First-principles data

* La5Pb2O12 in C2/m: BLYP DOS within ~0.4 eV of EF 0.960 states/eV per atom
* GaPtV in #63, -4.5% uniaxial deformation along [010]: GGA-PBEsol DOS within ~0.4 eV of EF 0.912 states/eV per atom, highest spin moment of any atom 1.179 μB, σ (uniaxial, tension positive) -11.46 GPa
* BaFeO6Pt in #163, ferromagnetically ordered: WC DOS within ~0.4 eV of EF 0.509 states/eV per atom, spin polarisation of the electronic states near the Fermi level 23.83 %, highest spin moment of any atom 1.959 μB
* Mo2TaTiW2 in #139: vdW-DF-cx DOS within ~0.4 eV of EF 0.794 states/eV per atom
* Sn4S2OSe3Te2 in Pm, +2.4% biaxial strain in the (001) plane, other dimensions held: LDA DOS within ~0.4 eV of EF 0.236 states/eV per atom
* AsLa2Se in #15: BEEF-vdW DOS within ~0.4 eV of EF 0.530 states/eV per atom, relative energy E_rel (reference: Pmmn ordering) -4.176 meV per atom
* AlBPSb in #115: r²SCAN DOS within ~0.4 eV of EF 0.116 states/eV per atom
* Co4Ga3V in #63, at 10 gigapascals: optPBE-vdW DOS within ~0.4 eV of EF 0.743 states/eV per atom, spin polarisation of the electronic states near the Fermi level 27.75 %, highest spin moment of any atom 0.498 μB